[HSE06 hybrid DFT] InCm2SbO7 (space group Imma): calculated minimum direct band gap = 3.45 eV, calculated band gap with SOC = 2.99 eV
[HSE06 hybrid DFT] C16H12BrClO2S (space group P-1): calculated minimum direct band gap = 4.27 eV, calculated band gap with SOC = 4.14 eV